First-principles data

Calculations on a neutral Ga vacancy (VGa) in Ba2GaSi3 (Fmmm, no. 69) (24-site supercell) with GGA-PBEsol yield a N(E) within ~0.4 eV of E_F of 0.457 states/eV per atom.

Calculations on the (001) facet of IrPt8 (I4/mmm, no. 139) (3.9 Å thick layer) with HSE yield a N(E) within ~0.2 eV of E_F of 0.946 states/eV per atom.

Calculations on the (100) facet of Sc5Co2In4 (Pbam, no. 55) (11.2 Å thick layer) with HSE yield a N(E) within ~0.2 eV of E_F of 0.460 states/eV per atom.

With r²SCAN, we obtain for the (11-20) facet of Hf6NO (R-3, no. 148) (11.0 Å thick layer) a N(E) within ~0.2 eV of E_F of 0.697 states/eV per atom.

Calculations on a (10-10)-oriented film of CrIr5 (thickness ≈ 12 Å, indexed as {11-20} in the underlying hexagonal cell, Rh substituted for the outermost Ir) with HSE12s yield a work function of 4.05 eV.

With HSEsol, we obtain for a Pt atom occupying an In lattice site (PtIn) in monoclinic In2Ge2O7 (1 of 6 replaced) a calculated largest gap near E_F of 2.145 eV, a calculated HOMO-LUMO energy gap ΔE_HL of 2.145 eV, a total magnetic moment per cell of 1 μ_B and a maximum local spin moment of 0.571 μ_B. In the lab, undoped In2Ge2O7 (C2/m) shows a band gap of 4.43 eV.

Calculations on a (100)-oriented film of CaPd2Sn (thickness ≈ 8 Å, indices referred to the ordered cell, Pb substituted for the outermost Sn) with HSE yield a calculated E_g of 0.00 eV.

With r²SCAN, we obtain for Rh2CuNiAl2 (Fmm2, no. 42) an atomic volume of 15.3 Å^3/atom.

With BLYP, we obtain for a Li atom occupying a Nb lattice site (LiNb) (3-fold site) in Nb4AlC3 MAX phase (12.5% Li doping) a N(E) within ~0.4 eV of E_F of 0.319 states/eV per atom.

With r2SCAN+D3(BJ)-ATM, we obtain for a P atom occupying a N lattice site (PN) (site 2 of 2) in Sc5MoN6 (C2/m, no. 12) (1 of 18 replaced) a N(E) within ~0.4 eV of E_F of 0.374 states/eV per atom.

With HISS+SOC, we obtain for the (100) surface of Pb5S3SeTe (Imm2) (6.4 Å film) (remark: doubtful: it includes the strain energy of another functional's geometry) a surface formation energy of 0.55 J m⁻².

Calculations on V substituting for W in RbWCl6 (R-3m) (1 in 4) with r²SCAN (remark: doubtful: the cells may be in different spin or electronic states, so their differences needn't come from the stated change) yield a N(E) within ~0.4 eV of E_F of 0.279 states/eV per atom.

With HSE, we obtain for a (110)-oriented film of Pt3Pd2 (thickness ≈ 8 Å, indexed as {100} in the underlying cubic cell) a calculated E_g of 0.00 eV.

Calculations on CdHgSSe (Pmn21, no. 31) with HISS yield a calculated largest gap near E_F of 1.283 eV and a calculated HOMO-LUMO energy gap ΔE_HL of 1.283 eV.

With GGA-PBEsol, we obtain for neutral N in an interstitial position (N_i) in Sr2Au3CuGa4 (C222, no. 21) (30-site supercell) a N(E) within ~0.4 eV of E_F of 0.400 states/eV per atom.

With BLYP, we obtain for a Cd atom occupying an Al lattice site (CdAl) in In2Al (C2/c, no. 15) (1 of 8 replaced) (remark: doubtful: it includes the strain energy of another functional's geometry) a substitutional energy of -0.04 eV.

Calculations on a Pb atom occupying a Pt lattice site (PbPt) (next to 4 Co, 4 Ni and 4 Pt) in CoPt2Ni2 (I4mm, no. 107) (1 of 10 replaced) with r²SCAN yield an a of 2.704 Å, a c lattice constant of 17.80 Å, an average distance from the dopant site to its 12 nearest neighbors of 2.765 Å and a relative change in mean atomic volume of 2.571 %.

With HSE, we obtain for TiAg2Al9 (P4/mmm, no. 123) a N(E) within ~0.4 eV of E_F of 0.336 states/eV per atom.

Calculations on the (110) facet of Ba2AuP (Fm-3m, no. 225) (16.5 Å thick layer) with r²SCAN yield an ionization energy of 3.02 eV.

Calculations on a (100)-oriented film of LaCoNiP2 (ca. 8 Å thick) with r²SCAN yield a magnetic moment of 0.14 μB per atom.

With HSE, we obtain for Ag3AuS2 (Ibam) a calculated smallest direct gap of 2.178 eV.

With GGA-PBEsol, we obtain for an Y atom occupying a Sc lattice site (YSc) (site 1 of 3) in Sc3In3AlN7 (R3m, no. 160) (1 of 9 replaced) a substitutional energy of 0.77 eV.

Calculations on the (101) surface of Zr2Sn (I4/mcm) (4.4 Å film) with GGA-PBEsol yield a N(E) within ~0.2 eV of E_F of 1.322 states/eV per atom.

With r²SCAN, we obtain for a neutral P vacancy (VP) (site 1 of 2) in ordered LaP0.8Sb0.2 (C2/m, no. 12) (30-site supercell) an average outward displacement of the defect's nearest neighbors of 0.131 Å and a maximum host-atom displacement of 0.175 Å.